Simulation summary

Compound  Symmetry  System  Method  Remark  (+1/+2) defect level above the top of the valence band [eV]  (0/+1) defect level above the top of the valence band [eV]
3C-SiC  F-43m  point defect Pd_i  G0W0@r²SCAN + r²SCAN relaxation energies  a lower state may be missing; less sure for a partly filled d or f shell; not converged with the cell's size; not checked against measurements  0.48  0.96